{"compound": "clean W(110) vs. a-Si₃N₄, σ(NH₂) = 4.3 nm⁻², σ(NH) = 4.3 nm⁻²", "system": "initial uptake of AlCl3 after the inhibitor (dimethylamino)trimethylsilane (100 Pa; a full layer wherever it stays), under 10 Pa of precursor", "method": "transition-state theory on optB88-vdW//r2SCAN+rVV10 (no better than guessing on published processes)", "remark": "r2SCAN+rVV10 missed its lab check on sticking probabilities; first steps on ideal surfaces, not a film's selectivity; one patch of a glass that a learned potential made; the slab has a lower form; this approach missed its lab check on selectivity; uptake on Si3N4 may be too high; uptake on W(110) is rough", "log10[uptake rate on W(110) / uptake rate on Si₃N₄] at 150 °C": 0.0, "log10[uptake rate on W(110) / uptake rate on Si₃N₄] at 250 °C": 0.0, "log10[uptake rate on W(110) / uptake rate on Si₃N₄] at 350 °C": -0.7}